Computed values

Crystal  System  Method  Remark  Molecular adsorption energy (negative if bound) [eV]
clean TiN(100) surface  Mo(CO)6 adsorbed on a full inhibitor layer of ethanol (bound by EtOH → C2H5O* + ½ H2; 6.7 per nm²), less one molecule per cell,, lateral cell area: 1.78 nm²  r2SCAN+rVV10  not checked against measurements  -0.57